First-principles data

crystal; system; method; remark; result
V_O defect in the interface region of a-Al2O3 on a-InGa3Zn2O8; 1.1 Å into the amorphous InGa3Zn2O8 from interface 1, at a site bonded to 2 Ga + 1 In, Fermi level at the VBM of amorphous InGa3Zn2O8, against O2 molecules; HSE06; "one site in one model; not checked against measurements"; formation energy, charge state 0 4.10 eV
CH3CH2C(C)O adsorbate on Ru(10-15); -; r2SCAN+rVV10//rev-vdW-DF2; the same calculation in rev-vdW-DF2 missed its lab check; ΔE_form with CH4, H2O and H2 gases as the energy reference 2.39 eV
CCHCCHCO adsorbed on Ni(111); -; r2SCAN+rVV10//rev-vdW-DF2; the same calculation in rev-vdW-DF2 missed its lab check; ΔE_form with CH4, H2O and H2 gases as the energy reference 7.02 eV
Cl interstitial in amorphous In-Ga-Zn-O (In:Ga:Zn = 5:1:6); at a site where it rests at charge -1 as a chloride ion, with Cl bonded to Ga at 2.56 Å, Zn at 2.61 Å, Zn at 2.75 Å, In at 2.87 Å, In at 2.97 Å, Fermi level at the conduction band minimum, against ½Cl2; HISS; "a learned potential made the glass; not checked against measurements; one site in one model"; formation energy of the defect in the -1 charge state -1.21 eV
CH3C(O)CHC(CH2)O(ads) on CoAl(110) with Al/Co termination; -; optB88-vdW//rev-vdW-DF2; the same calculation in rev-vdW-DF2 missed its lab check; ΔE_form with CH4, H2O and H2 gases as the energy reference 3.78 eV
CH3CH2C(O)CHCHCHCH adsorbate on Rh(111); -; optB88-vdW//rev-vdW-DF2; the same calculation in rev-vdW-DF2 missed its lab check; ΔE_form with CH4, H2O and H2 gases as the energy reference 5.41 eV
single F-for-O substitution in amorphous-phase InGaZnO4; at an O site originally bonded to Ga at 1.83 Å, Ga at 1.85 Å, Zn at 1.96 Å, Fermi level at the conduction band minimum, against ½F2 and ½O2; r2SCAN; "a learned potential made the glass; not checked against measurements; one site in one model"; formation energy of the defect in the +1 charge state -0.46 eV
ring-C6 adsorbed on Mo(110); ring-C6: a ring of bare carbon atoms; r2SCAN+rVV10//rev-vdW-DF2; the same calculation in rev-vdW-DF2 missed its lab check; formation energy w.r.t. CH4(g) + H2(g) 8.56 eV
HCO on the (111) surface of iridium precovered with 7.8 oxygen atoms per nm²; 1.03 nm² cell; optB88-vdW//rev-vdW-DF2; the same calculation in rev-vdW-DF2 missed its lab check on clean surfaces; "ΔE_form with CH4, H2O and H2 gases as the energy reference 2.00 eV; coverage-induced change in adsorption energy from the clean surface (positive if weaker) 0.90 eV"
Ti(HN(CH3)2)CpN adsorbed on N/Ti-terminated TiN(100); -; rev-vdW-DF2; this method missed its lab check; ΔE_form (ref. Ti(s), CH4(g), NH3(g), H2(g)) 5.13 eV
F_O in amorphous In-Ga oxide (In:Ga = 2:1); at an O site originally bonded to Ga at 1.85 Å, Ga at 1.87 Å, In at 2.30 Å, Fermi level at the conduction band minimum, against ½F2 and ½O2; HSE06; "a learned potential made the glass; not checked against measurements; one site in one model; may include the glass's own relaxation"; "formation energy of the defect in the +1 charge state -1.13 eV; formation energy of the defect in the -1 charge state 1.42 eV"
a-In-Ga-O (In:Ga = 1:2) containing an H_i defect; mean over sites, Fermi level at the conduction band minimum, against ½H2; r2SCAN; "a learned potential made the glass; not checked against measurements"; "formation energy of the defect in the +1 charge state -0.69 eV; E_f (q = -1, hydride only at q = -1) 1.13 eV"
CH2CHCH2(ads) on NiSi(111) with Ni/Si termination; -; RPBE//rev-vdW-DF2; the same calculation in rev-vdW-DF2 missed its lab check; formation energy w.r.t. CH4(g) + H2(g) 2.25 eV
Sc(CH3)Br2(ads) on Al3Sc(111) with Al/Sc termination; -; RPBE//rev-vdW-DF2; the same calculation in rev-vdW-DF2 missed its lab check; ΔE_form (ref. Sc(s), HBr(g), CH4(g), H2(g)) -3.73 eV
surface-bound Pt(CH3)3 on PtSi (011) in the b < a < c axis setting, Si-terminated; -; rev-vdW-DF2; "this method missed its lab check; some starts fell apart, so it may be short-lived"; formation energy E_f with respect to solid platinum and gaseous CH4 and H2 1.76 eV
N_O in amorphous In-Ga oxide (In:Ga = 1:5); at an O site originally bonded to Ga at 1.84 Å, Ga at 1.90 Å, Ga at 1.98 Å, Fermi level at the conduction band minimum, against ½N2 and ½O2; DD-PBE0; "a learned potential made the glass; not checked against measurements, and a related check on crystals missed; a single hole may be bound too weakly; one site in one model"; formation energy of the defect in the 0 charge state 4.59 eV